Simulation summary

1. orthorhombic AgInO [Cmme, no. 67], at 15 GPa: r2SCAN average DOS within approximately ±0.4 eV of the Fermi level 0.143 states/eV per atom